Relaxed structures from a DFT study of interstitial H near the interface of orthorhombic HfO2(100) on amorphous SiO2

They can include metastable forms and reference structures, such as a clean host or a free molecule. Learned potentials proposed many of the starting structures, and made any amorphous part.

A periodic cell (HHf50O174Si37, charge +1), relaxed in r2SCAN:
262
Lattice="11.2608 0 0 0.0512 11.2991 0 0 0 25.829" pbc="T T T"
O 9.636 7.985 0.002
O 11.152 10.241 0.033
O 6.7 1.087 0.14
O 2.861 6.026 0.16
O 4.925 7.657 0.213
O 9.265 1.91 0.298
O 0.33 6.769 0.322
O 7.229 8.851 0.274
O 4.846 4.141 0.427
O 2.442 10.926 0.388
Hf 2.408 1.848 0.939
Hf 9.072 4.117 0.944
Hf 1.083 4.961 0.941
Hf 3.539 9.298 1.073
Hf 11.248 8.585 1.175
Hf 6.802 10.699 1.248
Hf 4.613 5.885 1.27
Hf 10.425 0.62 1.431
Hf 5.877 2.794 1.351
Hf 8.194 7.386 1.398
O 4.225 1.592 1.786
O 10.866 3.685 1.837
O 8.753 10.705 1.751
O 6.55 6.183 1.868
O 1.848 8.423 1.888
O 7.676 3.321 2.417
O 2.023 3.397 2.435
O 5.326 10.056 2.403
O 0.951 1.093 2.45
O 9.896 7.905 2.547
O 8.861 5.589 2.57
O 4.154 7.886 2.64
O 6.47 1.017 2.723
O 3.232 5.57 2.659
O 10.999 10.195 2.669
O 0.728 6.103 2.944
O 5.3 3.974 3.047
O 7.485 8.617 3.007
O 3.023 10.671 3.027
O 9.769 1.617 3.121
Hf 4.599 0.512 3.594
Hf 0.27 2.841 3.6
Hf 7.034 5.096 3.629
Hf 2.418 7.299 3.598
Hf 9.24 9.664 3.697
Hf 7.922 1.813 4.008
Hf 3.426 4.056 4.002
Hf 10.271 6.281 3.998
Hf 5.634 8.559 3.953
Hf 1.264 10.838 3.967
O 3.486 1.954 4.466
O 10.303 4.219 4.515
O 5.799 6.494 4.474
O 1.244 8.745 4.495
O 8.065 11.052 4.531
O 0.511 1.286 5.019
O 9.531 8.079 5.042
O 5.046 10.319 5.027
O 7.274 3.56 5.052
O 2.739 5.804 5.105
O 1.673 3.534 5.213
O 8.434 5.81 5.194
O 3.922 8.052 5.239
O 10.67 10.342 5.247
O 6.152 1.296 5.31
O 4.652 4.242 5.726
O 0.167 6.506 5.725
O 6.913 8.789 5.697
O 2.45 11.037 5.724
O 9.123 2.02 5.763
Hf 4.561 6.321 6.249
Hf 0.073 8.601 6.239
Hf 2.302 1.79 6.258
Hf 9.074 4.076 6.266
Hf 6.832 10.855 6.263
Hf 10.326 0.631 6.587
Hf 5.842 2.87 6.644
Hf 1.359 5.109 6.627
Hf 8.095 7.399 6.568
Hf 3.645 9.64 6.595
O 6.405 6.201 7.1
O 1.911 8.518 7.12
O 4.114 1.73 7.201
O 10.898 3.947 7.16
O 8.641 10.787 7.167
O 0.832 1.131 7.583
O 9.869 7.933 7.627
O 7.618 3.425 7.704
O 3.147 5.631 7.666
O 5.409 10.201 7.672
O 8.764 5.663 7.814
O 4.268 7.939 7.836
O 11.001 10.17 7.803
O 1.99 3.371 7.912
O 6.504 1.151 7.952
O 0.768 6.234 8.334
O 7.512 8.519 8.337
O 9.745 1.73 8.433
O 5.251 3.945 8.418
O 3.075 10.775 8.364
Hf 2.486 7.392 8.826
Hf 4.727 0.633 8.938
Hf 0.182 2.881 8.919
Hf 6.938 5.199 8.873
Hf 9.202 9.704 8.857
Hf 1.22 10.803 9.11
Hf 10.178 6.414 9.162
Hf 7.906 1.916 9.32
Hf 3.424 4.03 9.301
Hf 5.696 8.669 9.254
O 5.686 6.584 9.661
O 1.235 8.741 9.655
O 10.301 4.347 9.83
O 3.541 1.958 9.982
O 8.228 11.202 9.953
O 0.637 1.232 10.094
O 2.734 5.812 10.219
O 9.576 8.148 10.217
O 5.049 10.409 10.309
O 7.279 3.7 10.385
O 8.389 5.956 10.369
O 10.682 10.351 10.354
O 3.866 8.159 10.492
O 6.164 1.434 10.591
O 1.609 3.53 10.598
O 6.959 8.927 10.944
O 4.646 4.291 11.032
O 0.055 6.584 11.002
O 9.112 2.2 11.148
O 2.279 10.845 11.061
Hf 4.472 6.36 11.399
Hf 0.169 8.663 11.432
Hf 2.173 1.582 11.47
Hf 9.013 4.266 11.473
Hf 6.732 10.925 11.644
Hf 9.962 0.42 11.668
Hf 1.238 5.249 11.807
Hf 8.219 7.54 11.803
Hf 5.911 3.048 12.065
O 6.379 6.333 12.126
Hf 3.472 9.499 12.051
O 1.886 8.364 12.327
O 10.822 3.993 12.496
O 0.304 1.484 12.598
O 8.449 11.04 12.58
O 3.013 5.818 12.772
O 9.877 8.18 12.843
O 3.403 0.939 12.99
O 8.773 5.797 12.957
O 10.983 10.314 12.954
O 6.071 1.259 13.084
O 4.621 7.739 13.102
O 5.148 10.346 13.076
O 1.905 3.292 13.234
O 7.461 3.794 13.197
Si 0.292 2.879 13.393
O 4.534 3.388 13.54
Si 6.097 7.214 13.534
O 7.288 8.256 13.508
O 0.816 5.881 13.733
Si 4.784 0.519 13.754
Si 10.28 9.269 13.994
Si 7.81 5.145 14.12
Si 2.302 6.132 14.259
O 2.623 9.955 14.268
Si 3.171 3.511 14.356
H 2.303 10.865 14.363
O 6.469 5.998 14.585
O 0.273 8.665 14.824
O 11.017 2.686 14.853
O 2.918 4.907 15.126
O 2.599 7.474 15.107
O 9.155 9.608 15.1
Si 1.808 8.861 15.234
O 4.74 0.677 15.381
O 2.845 2.355 15.451
O 8.692 4.981 15.457
O 0.437 0.291 15.949
Si 11.06 1.765 16.179
Si 4.093 1.843 16.35
O 9.476 7.36 16.419
O 5.04 3.167 16.495
O 9.513 1.535 16.579
Si 9.15 8.945 16.598
Si 9.393 5.77 16.702
O 1.751 9.47 16.738
O 10.797 5.02 17.02
O 7.487 3.075 17.243
Si 0.538 10.47 17.162
O 0.583 2.637 17.287
O 7.725 9.149 17.383
O 10.38 9.694 17.372
Si 6.035 3.588 17.705
Si 8.674 2.163 17.811
O 3.669 1.402 17.854
Si 11.064 3.814 18.089
O 6.09 5.16 18.111
O 8.626 5.566 18.091
O 0.815 0.025 18.49
O 8.02 0.952 18.638
O 9.709 3.091 18.654
Si 7.034 8.908 18.863
O 5.564 2.753 19.004
Si 7.324 5.807 18.983
O 5.422 9.051 19.149
Si 4.255 1.862 19.321
O 0.684 4.32 19.314
O 7.288 7.379 19.262
O 1.266 6.898 19.664
Si 8.393 0.09 19.948
O 7.758 9.936 19.876
O 0.533 9.364 20.046
Si 0.309 10.944 19.966
O 4.722 0.556 20.122
O 10.02 11.255 20.06
O 3.293 2.678 20.357
O 7.467 5.066 20.403
Si 1.16 5.433 20.351
O 3.062 8.735 20.4
Si 1.531 8.23 20.554
Si 4.669 8.787 20.585
O 2.629 5.113 20.912
O 0.982 0.478 21.12
O 7.927 0.913 21.229
O 5.082 4.374 21.165
O 5.177 7.432 21.318
Si 3.572 3.92 21.402
O 0.171 5.512 21.636
Si 4.686 0.187 21.705
Si 6.577 4.631 21.677
O 5.067 9.917 21.683
O 1.051 7.935 22.078
O 3.255 0.441 22.344
O 7.21 3.279 22.265
Si 7.217 1.683 22.418
Si 1.688 0.682 22.541
O 5.726 1.083 22.558
O 6.485 5.779 22.819
Si 0.436 6.61 22.804
Si 5.45 7.027 22.866
O 3.396 3.682 23.003
O 1.401 2.16 23.137
O 4.067 6.7 23.625
O 1.229 10.899 23.647
O 10.336 6.758 23.656
O 6.162 8.228 23.72
O 8.09 1.408 23.76
O 1.596 6.202 23.839
Si 2.531 2.863 24.108
Si 2.801 6.958 24.634
O 3.326 1.746 24.945
O 2.627 8.486 25.141
Si 10.134 6.434 25.244
Si 5.861 8.689 25.22
Si 1.141 11.079 25.231
Si 7.901 1.928 25.25
O 1.885 3.586 25.472
O 10.631 4.782 25.498
O 7.408 3.428 25.611
O 5.189 10.114 25.61
O 0.587 1.248 25.756
O 8.591 5.89 25.799

A periodic cell (HHf50O174Si37, charge +2, net moment 1 μB), relaxed in r2SCAN:
262
Lattice="11.2608 0 0 0.0512 11.2991 0 0 0 25.829" pbc="T T T"
O 11.139 10.235 0.033
O 6.706 1.1 0.142
O 2.814 6.01 0.055
O 4.695 7.787 0.21
O 9.265 1.923 0.307
O 0.323 6.755 0.296
O 7.132 8.826 0.293
O 4.837 4.203 0.445
O 2.436 10.858 0.351
Hf 2.411 1.852 0.959
Hf 9.054 4.126 0.95
Hf 1.046 4.942 0.957
Hf 4.576 5.975 1.229
Hf 11.264 8.573 1.169
Hf 5.864 2.828 1.347
Hf 6.828 10.73 1.259
Hf 10.432 0.623 1.43
Hf 8.183 7.4 1.391
Hf 3.631 9.515 1.356
O 8.766 10.699 1.733
O 4.233 1.589 1.804
O 6.503 6.227 1.849
O 1.932 8.424 1.759
O 10.851 3.696 1.854
O 7.67 3.339 2.417
O 2.013 3.408 2.443
O 0.967 1.091 2.46
O 9.9 7.915 2.538
O 5.37 10.098 2.474
O 3.218 5.589 2.601
O 8.831 5.614 2.568
O 6.493 1.045 2.72
O 4.174 7.921 2.717
O 11.016 10.195 2.663
O 0.722 6.141 2.918
O 7.5 8.623 3.021
O 3.053 10.69 3.035
O 9.778 1.617 3.121
O 5.301 3.958 3.068
Hf 0.269 2.852 3.619
Hf 7.021 5.107 3.632
Hf 2.415 7.299 3.604
Hf 4.671 0.578 3.667
Hf 9.251 9.67 3.701
Hf 7.942 1.834 4.014
Hf 3.429 4.076 3.991
Hf 10.259 6.298 3.999
Hf 5.673 8.561 4.018
Hf 1.252 10.864 3.992
O 3.484 1.98 4.468
O 10.305 4.235 4.51
O 5.814 6.504 4.492
O 1.26 8.761 4.457
O 8.069 11.065 4.528
O 0.509 1.303 5.027
O 9.539 8.092 5.041
O 7.279 3.578 5.053
O 2.75 5.819 5.073
O 5.051 10.338 5.053
O 1.676 3.549 5.212
O 8.443 5.823 5.197
O 10.694 10.354 5.242
O 6.138 1.313 5.289
O 3.942 8.06 5.278
O 4.646 4.254 5.724
O 0.186 6.524 5.702
O 6.931 8.808 5.721
O 2.459 11.051 5.718
O 9.125 2.031 5.764
Hf 0.081 8.608 6.244
Hf 2.306 1.809 6.275
Hf 9.073 4.091 6.279
Hf 4.566 6.327 6.274
Hf 6.84 10.877 6.284
Hf 10.326 0.642 6.605
Hf 1.356 5.119 6.629
Hf 8.107 7.404 6.589
Hf 3.651 9.652 6.616
Hf 5.839 2.892 6.655
O 6.413 6.212 7.107
O 1.913 8.53 7.116
O 4.123 1.737 7.199
O 10.903 3.959 7.158
O 8.651 10.79 7.167
O 0.839 1.136 7.582
O 9.885 7.936 7.625
O 7.62 3.435 7.705
O 3.14 5.643 7.655
O 5.423 10.205 7.684
O 8.769 5.671 7.821
O 11.004 10.177 7.803
O 6.513 1.159 7.936
O 1.994 3.377 7.912
O 4.266 7.948 7.856
O 0.768 6.24 8.329
O 7.523 8.517 8.348
O 9.751 1.739 8.428
O 5.249 3.957 8.412
O 3.082 10.787 8.367
Hf 2.487 7.396 8.839
Hf 4.74 0.637 8.949
Hf 0.19 2.887 8.928
Hf 6.944 5.207 8.889
Hf 9.209 9.704 8.869
Hf 1.226 10.802 9.117
Hf 10.185 6.415 9.177
Hf 7.913 1.919 9.327
Hf 3.425 4.029 9.316
Hf 5.702 8.671 9.27
O 5.687 6.587 9.664
O 1.233 8.741 9.654
O 10.307 4.349 9.837
O 8.234 11.204 9.949
O 3.548 1.96 9.986
O 0.648 1.236 10.086
O 2.735 5.814 10.217
O 9.581 8.148 10.222
O 5.052 10.413 10.314
O 7.283 3.7 10.382
O 8.394 5.956 10.377
O 10.688 10.352 10.356
O 3.869 8.164 10.501
O 6.168 1.433 10.58
O 1.615 3.528 10.602
O 4.652 4.295 11.028
O 0.061 6.583 11.008
O 6.965 8.928 10.95
O 9.115 2.197 11.145
O 2.275 10.839 11.059
Hf 4.469 6.365 11.407
Hf 0.174 8.665 11.441
Hf 2.177 1.573 11.477
Hf 9.011 4.263 11.483
Hf 9.961 0.414 11.673
Hf 6.733 10.923 11.651
Hf 1.234 5.241 11.82
Hf 8.222 7.54 11.819
Hf 5.905 3.042 12.065
O 6.378 6.342 12.127
Hf 3.473 9.503 12.07
O 1.891 8.36 12.328
O 10.819 3.98 12.507
O 0.308 1.473 12.583
O 8.45 11.035 12.583
O 3.015 5.803 12.774
O 9.884 8.174 12.85
O 3.408 0.905 12.987
O 8.768 5.791 12.964
O 10.987 10.308 12.958
O 6.071 1.253 13.077
O 4.618 7.74 13.106
O 5.166 10.334 13.085
O 1.899 3.271 13.244
O 7.453 3.791 13.188
Si 0.286 2.858 13.398
O 4.522 3.366 13.529
Si 6.094 7.216 13.54
O 7.29 8.252 13.519
O 0.82 5.865 13.742
Si 4.793 0.506 13.76
Si 10.294 9.26 14.004
Si 7.795 5.138 14.121
Si 2.309 6.11 14.266
O 2.638 9.936 14.278
Si 3.168 3.489 14.362
H 2.322 10.846 14.388
O 6.454 5.99 14.582
O 10.991 2.617 14.843
O 0.289 8.648 14.821
O 2.921 4.884 15.13
O 2.616 7.451 15.106
O 9.176 9.61 15.111
Si 1.823 8.835 15.239
O 4.752 0.665 15.385
O 2.851 2.33 15.452
O 8.667 4.957 15.458
O 0.434 0.235 15.982
Si 11.043 1.707 16.179
Si 4.104 1.832 16.354
O 9.465 7.339 16.388
O 5.048 3.158 16.485
O 9.501 1.487 16.595
Si 9.156 8.923 16.6
Si 9.389 5.751 16.686
O 1.769 9.422 16.748
O 10.793 4.988 16.97
O 7.492 3.069 17.241
Si 0.552 10.409 17.188
O 0.581 2.59 17.265
O 7.733 9.144 17.38
O 10.396 9.633 17.398
Si 6.042 3.595 17.691
Si 8.672 2.152 17.816
O 3.682 1.403 17.862
Si 11.073 3.789 18.042
O 6.106 5.171 18.074
O 8.65 5.569 18.096
O 0.907 11.212 18.539
O 9.723 3.084 18.638
O 7.999 0.964 18.661
Si 7.035 8.909 18.855
O 5.56 2.79 19.007
Si 7.331 5.81 18.963
O 5.421 9.066 19.136
O 0.74 4.315 19.223
Si 4.265 1.881 19.324
O 7.28 7.378 19.255
O 1.29 6.907 19.653
O 7.752 9.933 19.879
Si 8.388 0.087 19.955
Si 0.302 10.91 20.012
O 10.017 11.245 20.037
O 4.742 0.581 20.131
O 0.502 9.34 20.248
Si 1.129 5.422 20.292
O 3.3 2.689 20.366
O 7.451 5.058 20.381
O 3.062 8.746 20.415
Si 1.554 8.195 20.607
Si 4.674 8.808 20.571
O 2.54 5.083 20.981
O 0.956 0.511 21.133
O 7.935 0.901 21.249
O 5.043 4.447 21.176
O 5.189 7.452 21.299
Si 3.554 3.925 21.419
O 11.282 5.501 21.486
Si 4.688 0.199 21.708
Si 6.561 4.645 21.657
O 5.066 9.928 21.679
O 1.169 7.768 22.14
O 7.166 3.281 22.247
O 3.25 0.445 22.342
Si 7.211 1.688 22.416
Si 1.684 0.688 22.543
O 5.727 1.073 22.582
Si 0.38 6.458 22.739
O 6.516 5.808 22.801
Si 5.443 7.019 22.833
O 3.428 3.644 23.024
O 1.402 2.154 23.17
O 4.035 6.573 23.509
O 10.337 6.715 23.644
O 1.231 10.889 23.645
O 1.522 5.803 23.695
O 8.095 1.442 23.76
O 6.02 8.234 23.762
Si 2.543 2.847 24.127
Si 2.701 6.652 24.403
O 2.265 8.222 24.772
O 3.336 1.736 24.976
Si 10.121 6.429 25.238
Si 1.126 11.071 25.228
Si 7.902 1.945 25.251
Si 5.743 8.737 25.254
O 1.897 3.567 25.506
O 10.611 4.77 25.508
O 7.396 3.441 25.619
O 5.147 10.189 25.692
O 0.598 1.24 25.771
O 8.579 5.898 25.799
O 9.632 7.99 25.823

A periodic cell (HHf50O174Si37, net moment 1 μB), relaxed in r2SCAN:
262
Lattice="11.2608 0 0 0.0512 11.2991 0 0 0 25.829" pbc="T T T"
O 9.636 7.987 0.015
O 11.151 10.236 0.042
O 6.697 1.088 0.145
O 2.863 6.025 0.167
O 4.924 7.653 0.227
O 9.265 1.911 0.304
O 0.335 6.776 0.327
O 7.228 8.854 0.28
O 4.849 4.149 0.42
O 2.44 10.927 0.397
Hf 2.398 1.849 0.956
Hf 9.07 4.122 0.957
Hf 1.085 4.972 0.972
Hf 3.539 9.306 1.102
Hf 11.246 8.587 1.195
Hf 4.611 5.881 1.291
Hf 6.8 10.702 1.264
Hf 10.42 0.622 1.445
Hf 5.87 2.8 1.357
Hf 8.19 7.39 1.412
O 4.22 1.599 1.791
O 10.863 3.688 1.846
O 8.75 10.711 1.757
O 6.55 6.189 1.873
O 1.849 8.424 1.894
O 7.667 3.323 2.418
O 2.015 3.396 2.442
O 5.32 10.055 2.412
O 0.948 1.094 2.456
O 8.858 5.591 2.574
O 9.89 7.908 2.559
O 6.462 1.02 2.725
O 3.205 5.57 2.655
O 4.151 7.884 2.656
O 10.993 10.198 2.679
O 0.717 6.108 2.944
O 5.287 4 3.033
O 7.481 8.626 3.011
O 3.02 10.672 3.027
O 9.764 1.623 3.124
Hf 4.598 0.515 3.612
Hf 0.262 2.844 3.618
Hf 7.034 5.1 3.643
Hf 2.417 7.302 3.62
Hf 9.238 9.667 3.72
Hf 7.915 1.815 4.02
Hf 3.418 4.064 4.014
Hf 10.264 6.286 4.015
Hf 5.635 8.561 3.975
Hf 1.262 10.84 3.983
O 3.483 1.964 4.465
O 10.298 4.223 4.522
O 5.799 6.496 4.481
O 1.24 8.751 4.497
O 8.058 11.056 4.537
O 0.505 1.289 5.022
O 7.265 3.561 5.046
O 5.043 10.321 5.037
O 2.735 5.806 5.105
O 9.525 8.081 5.051
O 1.667 3.537 5.216
O 8.429 5.812 5.198
O 6.138 1.298 5.299
O 3.922 8.05 5.251
O 10.669 10.344 5.257
O 4.646 4.247 5.723
O 0.171 6.514 5.718
O 6.911 8.79 5.705
O 2.457 11.043 5.719
O 9.113 2.022 5.763
Hf 2.295 1.793 6.27
Hf 9.063 4.08 6.284
Hf 4.566 6.32 6.274
Hf 0.067 8.606 6.257
Hf 6.824 10.87 6.287
Hf 10.315 0.64 6.613
Hf 1.354 5.114 6.639
Hf 8.087 7.398 6.593
Hf 3.644 9.645 6.614
Hf 5.819 2.863 6.656
O 6.41 6.2 7.117
O 1.909 8.536 7.12
O 4.102 1.717 7.204
O 10.891 3.953 7.167
O 8.638 10.786 7.17
O 0.841 1.119 7.581
O 9.863 7.944 7.632
O 7.578 3.435 7.683
O 3.14 5.633 7.659
O 5.412 10.191 7.682
O 8.791 5.654 7.812
O 4.261 7.935 7.84
O 10.995 10.174 7.814
O 6.502 1.153 7.936
O 1.973 3.374 7.92
O 0.764 6.275 8.305
O 7.508 8.52 8.347
O 9.752 1.737 8.42
O 5.226 3.928 8.423
O 3.078 10.767 8.368
Hf 2.479 7.392 8.834
Hf 0.171 2.89 8.931
Hf 6.969 5.155 8.898
Hf 9.193 9.718 8.875
Hf 4.746 0.623 8.955
Hf 1.224 10.808 9.116
Hf 10.188 6.437 9.18
Hf 3.416 4.009 9.325
Hf 5.695 8.634 9.272
Hf 7.903 1.982 9.36
O 5.673 6.558 9.669
O 1.24 8.752 9.663
O 10.505 4.448 9.913
O 3.533 1.928 9.98
O 8.255 11.207 9.991
O 0.635 1.237 10.089
O 2.696 5.803 10.2
O 9.559 8.165 10.23
O 8.386 5.958 10.341
O 5.03 10.382 10.319
O 10.691 10.357 10.358
O 7.085 3.719 10.499
O 3.847 8.139 10.499
O 6.144 1.4 10.594
O 1.639 3.496 10.624
O 0.072 6.658 11.003
O 6.947 8.917 10.951
O 4.558 4.271 11.075
O 2.273 10.842 11.068
O 9.092 2.19 11.157
Hf 8.973 4.218 11.398
Hf 4.438 6.33 11.404
Hf 0.172 8.69 11.445
Hf 2.161 1.581 11.479
Hf 6.721 10.917 11.647
Hf 9.92 0.405 11.666
Hf 1.155 5.226 11.774
Hf 8.213 7.521 11.807
Hf 3.474 9.492 12.045
Hf 5.877 3.047 12.106
O 6.348 6.319 12.126
O 1.876 8.399 12.361
O 10.778 3.975 12.504
O 0.272 1.472 12.591
O 8.424 11.033 12.612
O 2.938 5.818 12.75
O 8.737 5.792 12.929
O 9.862 8.184 12.851
O 3.391 0.948 13.005
O 10.955 10.326 12.968
O 6.059 1.245 13.102
O 4.594 7.717 13.114
O 5.127 10.339 13.09
O 7.432 3.77 13.244
O 1.865 3.271 13.254
Si 0.251 2.864 13.389
Si 6.078 7.199 13.53
O 7.265 8.248 13.503
O 4.497 3.401 13.59
O 0.746 5.888 13.709
Si 4.767 0.514 13.763
Si 10.249 9.277 13.996
Si 7.801 5.136 14.105
Si 2.233 6.135 14.231
O 2.612 9.968 14.301
Si 3.119 3.517 14.371
H 2.28 10.874 14.381
O 6.465 5.995 14.59
O 0.239 8.691 14.844
O 10.984 2.667 14.857
O 2.838 4.917 15.122
O 2.546 7.467 15.096
O 9.125 9.614 15.11
Si 1.782 8.866 15.235
O 4.718 0.681 15.394
O 8.694 4.994 15.447
O 2.813 2.365 15.482
O 0.423 0.289 15.965
Si 11.041 1.761 16.186
Si 4.073 1.849 16.356
O 9.464 7.369 16.438
O 5.021 3.172 16.512
O 9.499 1.524 16.605
Si 9.132 8.952 16.604
Si 9.38 5.776 16.695
O 1.727 9.455 16.754
O 10.784 5.03 17.031
Si 0.521 10.465 17.171
O 0.561 2.639 17.294
O 7.473 3.079 17.253
O 7.706 9.155 17.392
O 10.355 9.705 17.389
Si 6.021 3.592 17.712
Si 8.659 2.168 17.825
O 3.661 1.405 17.867
Si 11.048 3.82 18.094
O 6.072 5.163 18.121
O 8.607 5.567 18.085
O 0.805 0.021 18.501
O 8.001 0.964 18.661
O 9.694 3.101 18.666
Si 7.022 8.91 18.87
O 5.557 2.759 19.017
Si 7.312 5.81 18.982
O 5.412 9.056 19.164
Si 4.249 1.865 19.329
O 0.67 4.325 19.321
O 7.276 7.38 19.268
O 1.26 6.902 19.676
O 7.75 9.935 19.885
Si 8.382 0.091 19.96
Si 0.299 10.947 19.976
O 4.719 0.56 20.132
O 0.523 9.367 20.063
O 10.009 11.258 20.068
O 3.288 2.678 20.37
O 7.458 5.069 20.404
Si 1.152 5.435 20.36
O 3.054 8.74 20.417
Si 1.522 8.233 20.568
Si 4.662 8.792 20.601
O 2.622 5.112 20.915
O 0.967 0.482 21.133
O 7.915 0.9 21.25
O 5.073 4.377 21.18
O 5.174 7.439 21.332
Si 3.564 3.92 21.416
O 0.168 5.515 21.647
Si 4.677 0.195 21.715
Si 6.572 4.635 21.681
O 5.061 9.924 21.696
O 1.042 7.939 22.09
O 3.242 0.445 22.345
O 7.209 3.28 22.261
Si 7.209 1.686 22.43
Si 1.677 0.688 22.555
O 5.713 1.095 22.568
O 6.487 5.784 22.823
Si 0.434 6.611 22.819
Si 5.448 7.03 22.881
O 3.383 3.685 23.015
O 1.391 2.167 23.146
O 4.067 6.696 23.633
O 10.335 6.759 23.668
O 6.157 8.23 23.734
O 1.223 10.903 23.657
O 8.083 1.414 23.769
O 1.601 6.206 23.844
Si 2.519 2.867 24.125
Si 2.804 6.962 24.649
O 3.314 1.745 24.951
O 2.634 8.491 25.146
Si 5.856 8.689 25.237
Si 1.138 11.077 25.245
Si 7.898 1.931 25.263
Si 10.136 6.437 25.26
O 1.879 3.589 25.488
O 10.633 4.79 25.514
O 7.407 3.431 25.614
O 5.184 10.114 25.622
O 0.581 1.247 25.763
O 8.589 5.894 25.806
